DFT results

Pca2₁ ZrO<sub>2</sub>:C (3.12% anion-site substitution, 3.12% of O sites vacant for charge compensation), polar–spacer layer exchange pathway, uniform ferroelectric switching in a Zr<sub>32</sub>C<sub>2</sub>O<sub>60</sub> supercell at zero stress by r²SCAN+rVV10 → mean anion displacement relative to the cations 0.479 Å, Z* of an anion averaged over its travel -2.04 e
amorphous Al<sub>2</sub>O<sub>3</sub> layer on beta-Ga<sub>2</sub>O<sub>3</sub>(-201), Al atom (bonded to 5 O at 1.77 to 1.91 Å; 1.7 Å from the defect's centre; 4.1 Å into the amorphous Al2O3 from the interface) at an O vacancy (charge +2; 2.6 Å into the amorphous Al2O3 from the interface) in a stack by HSE06 ΔSCF (remark: atoms' shifts narrowly missed their lab check; one small model of the interface; the glass has partly ordered; includes a wider rearrangement of the stack; the frozen core made Al's shifts 12% off in test molecules) → Al 2p core-level shift with respect to the mean binding energy in the interior of a-Al<sub>2</sub>O<sub>3</sub> without the defect 0.91 eV
P42/nmc-phase HfO<sub>2</sub> whose cation sites are 12.5% Al and whose O sites are 3.12% vacant, the vacancies compensating the dopant, in-plane cell vectors of the polar phase's (001) plane scaled by -2% biaxial strain, own orientation of lowest energy, one special quasi-random Hf<sub>28</sub>Al<sub>4</sub>O<sub>62</sub> cell by LDA (remark: the same calculation in r2SCAN+rVV10 missed its lab check; a more distorted form of the stress-free polar phase is lower; the tetragonal cell is distorted, and is tetragonal only on average) → total energy relative to the ferroelectric orthorhombic (Pca2_1) film -61.7 meV per formula unit
antipolar Pbca phase of HfO<sub>2</sub> with Sr and Mo substituted on 3.12% and 3.12% of the cation sites, respectively, unstressed, disorder represented by a single Hf<sub>30</sub>SrMoO<sub>64</sub> quasirandom cell by r²SCAN (remark: not checked against measurements) → calculated bandgap (counting any defect levels) 2.0 eV
perovskite-type SrZrO<sub>3</sub> in which aluminum replaces 1 of the zirconium atoms and fluorine replaces 1 of the oxygen atoms in 8 formula units, most stable configuration found, fully relaxed, P1 symmetry, pseudocubic a ≤ b ≤ c by r²SCAN+rVV10 (remark: not checked against measurements; the cell is polar, so this may be a frozen ferroelectric's response; includes local shifts around the defects) → ionic polarisation using formal charges 2.6 μC/cm2
fluorinated C-type Y<sub>2</sub>O<sub>3</sub>(111), 9.3 F per nm², etch step *YF3 + *O + HF(g) + HF(g) → *YF3-F + *O-H + HF(g) (HF splitting its H-F bond over YF3 and O, with a second HF as the proton's relay), cell area 1.94 nm² by RPBE//r²SCAN+rVV10 (remark: not checked against measurements; a better way to the gas may need less; the surface has many forms, and lower ones may exist) → desorption energy of the gas-phase product 0.67 eV
corner-site Si(OH)-Si bond of a Si10 cluster model of H-terminated Si(111), oxidized in water by a H<sub>2</sub>O<sub>2</sub> + NH<sub>3</sub> mixture, 3 more explicit waters, c(etchant) = 1 mol/L, etchant preassembled, oxidation in multiple steps by LC-ωPBE-D3(BJ)/SMD//B3LYP-D4 (remark: this method missed its lab check; no saddle was found, so a constrained structure stands in for it; in ωB97M-V/SMD it lies below a neighboring minimum, so is no barrier from that side) → G<sub>rel</sub> of the second TS (Si–Si bond rupture, 25 °C, zero at the isolated reactants) 71.3 kJ/mol
protonolysis reaction MoBr4 + (CH3)2NNH2 → Mo(CH3N(CH3)NH)Br3 + HBr in the gas phase by ωB97X-D3(BJ) → activation entropy ΔS‡ at 298 K and 1 bar (triplet pathway, relative to isolated reactants) -180.9 J/(mol K), zero-point energy contribution to the activation enthalpy relative to the separated reactants on the triplet pathway -6.6 kJ/mol
Al diffusion along the coincidence interface of Cu(001) with TiN(001), coincidence-site match of 13:9 surface cells, θ = 33.7°, TiN strain 1.5%, 1.5% by PBEsol (remark: the same calculation in r2SCAN missed its lab check; an idealized interface) → total activation energy for diffusion along [110] 1.37 eV, total activation energy for diffusion along [-110] 1.37 eV, activation energy in the easiest direction minus the bulk value -0.62 eV, activation enthalpy of s·δ·D<sub>gb</sub> relative to volume diffusion, lowest-energy direction -0.83 eV
interstitial Rh in amorphous W<sub>39</sub>Si<sub>23</sub>N<sub>38</sub>, geometry-optimized from the largest cavities, site average by PBEsol on r²SCAN geometries (remark: the same calculation in r2SCAN missed its lab check; a learned potential made the glass; an estimate, as the glass settled further at some sites; the glass settled further at some sites; single hops understate the barrier to diffusion) → transition-state solution energy for the easiest hop, relative to bulk rhodium 1.22 eV
InP(110)-supported Au_6 cluster (bare support), lowest-energy structure lying parallel to the surface by r²SCAN+rVV10 (remark: the flat form isn't level) → shortest Au-Au bond length in the cluster 2.59 Å, shortest distance to a surface P atom 2.26 Å, net Bader charge of the cluster -1.20 e, m<sub>s</sub> of the cluster (Hirshfeld, net) 0.0 μ_B, adhesion energy of the cluster to the support, without cluster relaxation energy (positive = attractive) 9.23 eV
2H-MoTe<sub>2</sub> (space group P63/mmc) with Ti replacing 4.17% of the Mo atoms (5.4×10²⁰ cm⁻³), bulk layered host, neutral dopants in periodic supercell geometry, lattice held at undoped r2SCAN+rVV10 values, site sym. mm2, w/o SOC by TASK on r²SCAN+rVV10 geometries (remark: not checked against measurements; another form is close in energy, and other methods may prefer it) → majority-spin energy shift due to doping of the lowest-lying state of the split conduction band bottom -0.331 eV, spectral weight carried by the lowest component of the split majority-spin conduction band edge 7 %, ΔE on doping (2nd-lowest sublevel of the split CB edge, majority spin) -0.035 eV, second-lowest split CB-edge level spectral weight, majority spin 31 %, majority-spin doping-induced shift of the third-lowest split conduction band edge level 0.012 eV, spectral weight of the third-lowest CBM-derived level (majority spin) 37 %
substitutional lanthanum (La_Al) near the interface in an amorphous Al<sub>2</sub>O<sub>3</sub>-on-InGa<sub>3</sub>Zn<sub>2</sub>O<sub>8</sub> stack, both layers amorphous, at a depth of 0.4 Å in amorphous InGa<sub>3</sub>Zn<sub>2</sub>O<sub>8</sub> from interface 1, 5-fold coordinated by O by HISS (remark: one site in one model; includes a wider rearrangement of the stack; involves a charge at which the stack's own anions bond to each other; not converged with the cell's size) → thermodynamic transition level ε(+2/0) relative to the valence band maximum of amorphous InGa<sub>3</sub>Zn<sub>2</sub>O<sub>8</sub> 2.31 eV
TiSi<sub>2</sub> (Fddd), cadmium impurity atoms dissolved, chemical potentials bounded by the elemental phases or spontaneous vacancy formation, competing compounds not considered by optB86b-vdW on r²SCAN geometries (remark: the same calculation in r2SCAN missed its lab check) → equilibrium activation energy for diffusion by the Si vacancy mechanism, relative to its most stable site (Ti-rich limit) 2.11 eV, Si-rich equilibrium activation enthalpy of diffusion via V_Si, with its most stable site as the zero of energy 2.94 eV
α-cristobalite SiO<sub>2</sub>(101) with 4.9 Q3 silanols (single Si-OH) per nm², reaction O-VO(OiPr)2* + H2O → O-VO(OH)(OiPr)* + iPrOH (co-reactant's ligand exchange; following O-H* + VO(OiPr)3 → O-VO(OiPr)2* + iPrOH; the grafted V is bonded to one O of the surface), 1.63 nm² supercell by r²SCAN+rVV10 (remark: this method missed its lab check on barriers; the reference surface relaxed to a lower form) → energy barrier measured from the adsorbed state 0.64 eV, transition-state energy relative to the separated reactants -0.05 eV, reverse barrier height with respect to the products in their adsorbed state 0.43 eV, energetic span of the reaction path, desorption included (largest rise from any state to a later one) 1.06 eV
N_O-H complex near the a-Al<sub>2</sub>O<sub>3</sub>/a-In<sub>3</sub>GaZn<sub>2</sub>O<sub>8</sub> interface, distance from interface 1 into the amorphous In<sub>3</sub>GaZn<sub>2</sub>O<sub>8</sub>: 2.4 Å by HISS (remark: one site in one model; includes a wider rearrangement of the stack; not checked against measurements) → binding energy E<sub>b</sub> referenced to an isolated H atom, positive for a bound state, with the defect charge unchanged at +3 3.86 eV, binding energy E<sub>b</sub> referenced to an isolated H atom, positive for a bound state, with the defect charge unchanged at +2 3.94 eV